Simulation summary

With r2SCAN+U, we obtain for rhombohedral LiMoO₂ [R-3m, No. 166] a cell volume per atom of 10 Å^3/atom.

With r2SCAN+U, we obtain for hexagonal AcCe₃F₈Te₂ [P-6m2, No. 187] a computed band-gap energy of 1.2 eV.

Calculations on monoclinic MgAl₂S₄ (magnesium thioaluminate) [Pc, No. 7] with r2SCANh yield a magnetization M of 0.0 Bohr magnetons per atom.

Calculations on Ir2S3 [R-3c] with r²SCAN yield a cell volume per atom of 16 Å^3/atom.